otherwise clean pseudomorphic Si<sub>0.5</sub>Ge<sub>0.5</sub>(001)-2×1 on Si (−2.0% in-plane strain), reaction H* + H* → H2(g) (recombinative desorption) at neighbouring atoms of two dimers in one row (Si-H and Ge-H), cell cross-section 2.36 nm² parallel to the surface by r2SCAN+rVV10 (remark: one random arrangement of the alloy) => ZPVE correction to the activation barrier -0.10 eV, ΔE<sub>ZPE</sub> of the reaction, with the products at infinite separation -0.15 eV
α-cristobalite SiO<sub>2</sub>(101) with single silanols (one OH per surface Si) at 4.9 per nm², reaction O-H* + SiMe3Cl + NH3 → O-SiMe3* + NH3·HCl (first ligand exchange), cell cross-section 1.63 nm² parallel to the surface by r2SCAN+rVV10 (remark: the saddle covers only a later part of the step) => zero-point correction to the activation barrier, from the start of the path -0.09 eV, ΔE<sub>ZPE</sub> of the TS with respect to the separated reactants 0.06 eV
Si(110), with one H on each top Si atom, etch step (*Si)(*SiH)2SiCl + HCl(g) → (*Si)(*SiH)SiCl2 + *SiH2 (HCl breaking the Si-Si chain bond), 1.25 nm² cell by r2SCAN+rVV10 => zero-point energy correction to the barrier relative to the adsorbed reactant -0.03 eV, ΔE<sub>ZPE</sub> of the transition state vs. separated reactants 0.00 eV, zero-point energy term in the adsorption energy of the pre-reaction complex 0.03 eV, ΔZPE of reaction, from isolated reactants to product 0.07 eV
Si<sub>3</sub>N<sub>4</sub>(0001) (β phase, bare surface), etch step *NH2 + *NH → *N + NH3(g) (NH3 forming from NH2 and a neighbouring NH; once the site has reacted with 3 HCl), simulation cell with a 1.50 nm² cross-section parallel to the surface by r2SCAN+rVV10 (remark: the initial surface may have a lower form; the surface is metastable, as it has a lower form) => zero-point vibrational energy correction to the activation barrier -0.11 eV, ZPE(separated products) − ZPE(reactants) -0.14 eV
Ge(100)-(2×1), with one H on each dimer atom, etch step (*Ge)2(*GeH)GeH + H2O(g) → (*Ge)(*GeH)GeH(OH) + *GeH (H2O breaking the Ge-Ge back bond), 1.28 nm² cell by r2SCAN+rVV10 => ZPE correction to the activation energy from the adsorbed state -0.10 eV, ZPVE correction to the saddle-point energy relative to isolated reactants -0.05 eV, zero-point energy change upon adsorption prior to reaction 0.05 eV, ΔZPE of reaction (separated reactants → product) -0.01 eV
(0001)-oriented α-Al<sub>2</sub>O<sub>3</sub> with a hydroxylated surface, 15.3 bridge-bonded OH per nm², reaction O-H* + W(NtBu)2(NMe2)2 → O-W(NtBu)2(NMe2)* + HNMe2 (first ligand exchange), cell cross-section 1.37 nm² parallel to the surface by r2SCAN+rVV10 => ZPE correction to the activation barrier, relative to the adsorbed state -0.07 eV, ΔE<sub>ZPE</sub> of the TS with respect to the separated reactants -0.06 eV, ZPE shift of the initial-state adsorption energy (before reaction) 0.01 eV
amorphous InGaZnO<sub>4</sub> with 6.9×10¹⁴ OH/cm², reaction O-H* + O-GaMe2* → (O)2GaMe* + CH4 (later ligand exchange; following O-H* + GaMe3 → O-GaMe2* + CH4; the grafted Ga is bonded to two O of the surface), cell cross-section 1.16 nm² parallel to the surface by r2SCAN+rVV10 (remark: one patch of a glass that a learned potential made; other bonds change too) => ZPVE correction to the activation barrier -0.02 eV, ΔE<sub>ZPE</sub> of the reaction, with the products at infinite separation -0.02 eV
vicinal 4H-SiC(000-1) surface with bilayer steps and H termination, reaction SiCl2(g) + H* → SiHCl2* (insertion in a surface bond) at a surface Si atom at a step's edge, cell cross-section 2.62 nm² parallel to the surface by r2SCAN+rVV10 => ZPE correction to the activation barrier, relative to the adsorbed state -0.01 eV, ΔE<sub>ZPE</sub> of the TS with respect to the separated reactants -0.01 eV, ZPE shift of the initial-state adsorption energy (before reaction) 0.00 eV, ΔZPE of reaction (separated reactants → product) 0.05 eV
clean Si(001)-2×1 with one As atom at the nearest top-layer site of the same type, not bonded to the site, reaction Si2H6(g) → Si2H5* + H* (dissociative adsorption) at the two atoms of one dimer (bare Si and bare Si), cell cross-section 2.36 nm² parallel to the surface by r2SCAN+rVV10 => ZPE correction to the activation barrier, relative to the adsorbed state -0.02 eV, ΔE<sub>ZPE</sub> of the TS with respect to the separated reactants 0.00 eV, ZPE shift of the initial-state adsorption energy (before reaction) 0.02 eV, ΔZPE of reaction (separated reactants → product) 0.04 eV
clean Si0.75Ge0.25(001)-2×1, strained to the lattice of Si (−1.0%), reaction SiH2Cl2(g) → SiHCl2* + H* (dissociative adsorption) at the two atoms of one dimer (bare Si and bare Si), 2.36 nm² cell by r2SCAN+rVV10 (remark: one random arrangement of the alloy) => ZPE correction to the activation barrier, relative to the adsorbed state -0.01 eV, ΔE<sub>ZPE</sub> of the TS with respect to the separated reactants -0.01 eV, ZPE shift of the initial-state adsorption energy (before reaction) 0.00 eV, ΔZPE of reaction (separated reactants → product) 0.02 eV
hydroxylated monoclinic HfO2(-111), with 2.3 terminal OH and 2.3 bridging OH per nm², reaction O-Hf(NMe2)3* + H2O → O-Hf(NMe2)2(OH)* + HNMe2 (co-reactant's ligand exchange; following O-H* + Hf(NMe2)4 → O-Hf(NMe2)3* + HNMe2; the grafted Hf is bonded to two O of the surface), 1.31 nm² cell by r2SCAN+rVV10 => ZPE correction to the activation barrier, relative to the adsorbed state -0.10 eV, ΔE<sub>ZPE</sub> of the TS with respect to the separated reactants 0.03 eV, ZPE shift of the initial-state adsorption energy (before reaction) 0.12 eV, ΔZPE of reaction (separated reactants → separated products) 0.10 eV